Calculated properties

At the r2SCAN+rVV10 level, Fr2TeAt6 (space group P-3m1) shows a magnetic moment per atom of 0.00 Bohr magnetons per atom. At the DFT-r2SCAN level, Ba2Mn2CuP3 (space group P63/mmc) shows a magnetic moment per atom of 0.00 Bohr magnetons per atom. At the HSEsol level, Cs2AgCl4 (space group Cmmm) shows a magnetic moment per atom of 0.00 Bohr magnetons per atom. At the DFT-PBE level, Rb2KCrF6 (space group Fm-3m) shows a magnetic moment per atom of 0.30 Bohr magnetons per atom.